Within GGA-PBE, tetragonal NbAs (100) (I4₁md) (3.5 Å film) is found to have a surface energy σ of 1.7 J m⁻².
A (001)-oriented film of WNbSi₄ (about 12 Å thick, with Al for the outermost Si) was studied in GGA-PBEsol, where its mean nearest-neighbor separation equals 2.616 Å, its distance between the outermost atomic planes equals 10.67 Å and its shortest interatomic distance between a substituted site and the remainder of the film equals 2.646 Å.
Within GGA-PBE, a substitutional Al impurity at the Ge site (site 3 of 4) in monoclinic Ge₂SiN₄ (Pm) (1 in 12) is found to have a substitutional energy of -1.3 eV.
Within r²SCAN, the (010) surface of In5GaAs6 (Cm) (19.4 Å film) is found to have a calculated smallest direct gap of 0.547 eV.
WVSi4 (P-1) was studied in GGA-PBEsol, where its mean atomic volume equals 13 Å3/atom.
Within optB88-vdW, tetragonal In₂AlAs₃ (100) (I-4m2) (8.4 Å film) (remark: doubtful: it includes the strain energy of another functional's geometry) is found to have a surface energy σ of 0.7 J m⁻².
Ba substituting for Cs in CsKH2 (R-3m) (1 in 7) was studied in HSE, where its calculated largest Eg near the Fermi energy equals 3.269 eV and its calculated ε(lowest unoccupied) − ε(highest occupied) equals 0.000 eV.
As measured, KF (Fm-3m) has a formation enthalpy of -134.46 kcal/mol (rock-salt). Within r²SCAN, KF (Fm-3m) (remark: doubtful: it includes the strain energy of another functional's geometry) is found to have a formation energy per atom of -2.9 eV per atom.
In experiments on InAs (F-43m), the surface energy is 0.43 J/m² (single crystal, (110) face, indentation). Within rSCAN, rock-salt InAs (001) (16.9 Å film) (remark: doubtful: it includes the strain energy of another functional's geometry) is found to have a surface energy σ of 0.4 J m⁻².
monoclinic RuIrCo₃ (Cm) was studied in GGA-PBEsol, where its formation energy per atom equals 0.1 eV per atom.
Within GGA-PBE, a substitutional P impurity at the C site (site 6 of 6) in trigonal TiSiC₂ (P3m1) (1 in 18) (remark: doubtful: it includes the strain energy of another functional's geometry) is found to have a substitutional energy of 0.7 eV.
orthorhombic CrB was studied in DFT-LDA, where its density of electronic states g(E) within roughly 0.2 eV on either side of the Fermi level equals 0.673 states/eV per atom and its Fermi-surface average of vF equals 3.384 10⁵ m/s.
Within GGA-PBEsol, a neutral Sn vacancy (next to 1 Ge and 3 Sn) in Sn2GeSi (P3m1) (32-atom cell) is found to have a density of electronic states g(E) within roughly 0.4 eV on either side of the Fermi level of 0.271 states/eV per atom.
Within GGA-PBE, full-Heusler LiPd₂Ge (110) (8.5 Å film) (remark: doubtful: it includes the strain energy of another functional's geometry) is found to have a surface energy σ of 0.9 J m⁻².
Within r2SCAN+rVV10, the (100) surface of YCo2Ge2 (I4/mmm) (3.9 Å film) is found to have a workfunction of 4.4 eV.
In the lab, Al2O3 (R-3c) shows a mean surface energy of 1 J/m² (from equilibrium with liquid nickel, sessile drop). Within r2SCAN+D4, the (0001) surface plane of corundum (Al₂O₃) (6.5 Å film) (remark: doubtful: it includes the strain energy of another functional's geometry) is found to have a surface energy σ of 2.0 J m⁻².
AuCu2Sn (Ama2) was studied in GGA-PBE, where its mean atomic volume equals 17 Å3/atom.
Within GGA-PBE, monoclinic W₃S₄Se₂ (Cm) (remark: doubtful: it includes the strain energy of another functional's geometry) is found to have a formation energy per atom of -0.7 eV per atom.
SnGe2S4O2 (P1) was studied in MS2 (remark: doubtful: it includes the strain energy of another functional's geometry), where its mixing enthalpy with respect to C2 SnGe₂O₆ and C2 SnGe₂S₆ equals 32.64 meV atom⁻¹.
Within GGA-PBEsol, the neutral As self-interstitial in tetragonal BaTi₂As₂O (P4/mmm) (24-atom cell) is found to have a density of electronic states g(E) within roughly 0.4 eV on either side of the Fermi level of 0.487 states/eV per atom.
In the lab, CoSi (P213) shows a work function of 4.87 eV (polycrystal). Within GGA-PBE, epsilon-CoSi (001) (6.6 Å film) is found to have a workfunction of 4.6 eV.
orthorhombic ordered NiGe₀.₅Si₀.₅ (010) (Pmc2₁) (5.6 Å film) was studied in GGA-PBEsol, where its mean nearest-neighbor separation equals 2.262 Å, its separation of the film's two opposite outermost atomic planes equals 4.178 Å and its minimum nearest-neighbour distance equals 2.220 Å.
Within SevenNet-l3i5 (machine-learned potential), a neutral Al monovacancy (site 2 of 2) in trigonal In₃GaAl₂As₆ (P3m1) (36-atom cell, from the pure elements) is found to have a ΔEf of 2.6 eV.
Within GGA-PBE, a 2D form of ordered GeTe₀.₅S₀.₅Se is found to have a workfunction of 5.3 eV.
Measurements on TaC (Fm-3m) find a work function of 3.7 eV (in vacuum, approximate). rock-salt TaC (110) (Fm-3m) (11.1 Å film) was studied in GGA-PBE, where its workfunction equals 4.1 eV.
Within HSE06@PBE, monoclinic ordered TaAs₀.₇₅P₀.₂₅ (C2) is found to have a calculated largest Eg near the Fermi energy of 0.334 eV.
Within DFT-LDA, rhombohedral ScBi₂AlO₆ (R3) (remark: doubtful) is found to have a directionally averaged hole effective mass (harmonic mean) of 1.656 mₑ.
Ge-III (001) (8.8 Å film, hydrogen-capped) was studied in DFT-LDA (remark: doubtful: it includes the strain energy of another functional's geometry), where its excess energy per unit surface area vs. the bulk and free H₂ molecules equals 0.214 J m⁻².
Within HSE06@PBE, a 2D form of monoclinic ordered In₀.₂₅Ga₀.₇₅Se₀.₅S₀.₅ (Pm) (2 layers) is found to have an electron affinity χ of 3.8 eV.
Within GGA-PBE, orthorhombic ordered Ge₀.₅Sn₀.₅O₂ (Pmn2₁) (remark: doubtful: it includes the strain energy of another functional's geometry) is found to have a formation energy per atom of -1.4 eV per atom.
Within PBE+D3(BJ), NbW3Se2S2Te4 (Pm) is found to have a mixing enthalpy with respect to Pm NbW₃Se₄Te₄ and Pm NbW₃S₄Te₄ of 0.759 meV atom⁻¹.
A (010) film of TiMo (about 9 Å thick ({110} on the underlying cubic axes), with Nb for the outermost Ti) was studied in GGA-PBEsol, where its density of electronic states g(E) within roughly 0.2 eV on either side of the Fermi level equals 0.965 states/eV per atom.